Computed values

Co<sub>3</sub>Ni (P6<sub>3</sub>/mmc, #194) by r2SCAN → heat of formation -0.02 eV/atom
InGaN<sub>2</sub> (I-42d, #122) by r2SCAN → heat of formation -0.34 eV/atom
TiMo (Cmmm, #65) by r2SCAN → heat of formation -0.06 eV/atom
Ge<sub>3</sub>Te<sub>2</sub>Se (P-3m1, #164) by r2SCAN+rVV10 → heat of formation -0.06 eV/atom